First-principles data

Q: What does diffusion Monte Carlo on cohesion (with LDA's fixed nodes, against r2SCAN+rVV10) give for Sc2CCl2 in R-3m?
A: The DMC correction to the cohesive energy is -0.23 eV atom⁻¹.